DFT results

r²SCAN run on Ag2CrO2, slab cut parallel to the (10-10) plane, approx. thickness 10 Å, Au instead of the outermost Ag finished: calculated band gap Eg = 0.00 eV
MS2 run on ZrPt6Ag (P4/mmm), neutral Pt vacancy defect (next to 2 Ag, 8 Pt and 2 Zr), 32-atom host supercell finished: DOS within ~0.4 eV of EF = 0.752 states/eV per atom
vdW-DF-C09 run on Hf5In3 (P63/mcm), neutral Hf interstitial, 32-atom host supercell, In-rich regime (remark: doubtful: it includes the strain energy of another functional's geometry) finished: E_f = 1.85 eV
HISS run on CsScCdBr6 (P312), (11-20) surface, film 7.0 angstroms in thickness finished: ionisation energy = 8.33 eV
MS0 run on CaPtAl4 (Cmcm), (110) surface, film 12.1 angstroms in thickness finished: DOS within ~0.2 eV of EF = 0.329 states/eV per atom
SOGGA run on Cr2O3 (Immm) (remark: not the ground state) finished: magnetic moment per atom = 1.19 μB/atom
r²SCAN run on La2Ag3CuSn4 (P-4m2), neutral Sn vacancy defect (site 1 of 3), 30-atom host supercell finished: DOS within ~0.4 eV of EF = 0.410 states/eV per atom
PET-OMAD-S+D3(BJ) (machine-learned potential) run on In2TeS (Cm) finished: cell volume per atom = 28.7 A^3/atom
r²SCAN run on Cu2SbTe3 (Cc) finished: DOS within ~0.4 eV of EF = 0.493 states/eV per atom
r²SCAN run on Ta3Nb2Ge (Cmmm) finished: crystal density = 12.70 g/cc, average nearest-neighbour interatomic distance = 2.802 Å, lattice parameter a = 4.452 Å, b-axis lattice constant = 13.49 Å, unit-cell parameter c = 3.489 Å, mean separation ⟨d⟩ between niobium and its 8 closest neighbors = 2.836 Å
r²SCAN run on Sc3Pd2Zn3 (P-62m), neutral Sc vacancy defect, 24-atom host supercell finished: mean outward displacement of first-shell atoms from the defect site = -0.092 Å, maximum host-atom displacement = 0.437 Å
GGA-PBEsol run on β-KBH4, (100) surface, film 9.3 angstroms in thickness finished: ionisation energy = 6.44 eV
r2SCAN+D3(BJ) run on Se5S3 (P1) finished: cell volume per atom = 27.4 A^3/atom
HSE run on VNiGe (Pnma), (110) surface, film 4.6 angstroms in thickness (remark: doubtful: it includes the strain energy of another functional's geometry) finished: surface formation energy = 1.80 J m⁻²
r²SCAN run on Y2Sc2In2O (I4/mmm) finished: lattice parameter a = 4.435 Å, unit-cell parameter c = 15.99 Å
r²SCAN run on monoclinic HfO2 (P21/c), Y substituting for Hf, 12.5% Y finished: total spin magnetic moment of the cell = 1 μ_B, largest on-site spin moment = 0.144 μ_B
HSEsol run on CrB-type YSi (Cmcm), In incorporated on the Si sublattice, site fraction 1/16 finished: DOS within ~0.4 eV of EF = 0.436 states/eV per atom
HSE run on Zr5Sn3Si (P63/mcm), As incorporated on the Si sublattice, site fraction 1/4 finished: substitution energy = -0.79 eV
r²SCAN run on MgPb5SSe5 (P2/m) finished: calculated largest gap near EF = 0.656 eV, calculated ε(lowest unoccupied) − ε(highest occupied) = 0.656 eV
vdW-DF3-opt2 run on BaPtSnGe2 (I4mm), Pd incorporated on the Pt sublattice, site fraction 1/5 finished: DOS within ~0.4 eV of EF = 0.374 states/eV per atom
r²SCAN run on L12 FePd3, Sb incorporated on the Fe sublattice, 25% Sb-doped finished: DOS within ~0.4 eV of EF = 0.685 states/eV per atom, spin polarization near the Fermi level = -40.90 %, total spin magnetic moment of the cell = 13.28 μ_B, largest on-site spin moment = 3.610 μ_B
HSE run on Ca2ZrO4 (Pbam), (100) surface, film 11.4 angstroms in thickness finished: surface formation energy = 1.41 J m⁻²
r2SCAN+D3(BJ)-ATM run on TiV5 (Cmmm), (100) surface, 8.6 Å film finished: DOS within ~0.2 eV of EF = 1.517 states/eV per atom
DFT-LDA run on K2TlCl3 (Immm), neutral Tl-on-K antisite defect, relative to the pure elements, supercell of 30 atoms (remark: doubtful: it includes the strain energy of another functional's geometry) finished: E_f = 2.19 eV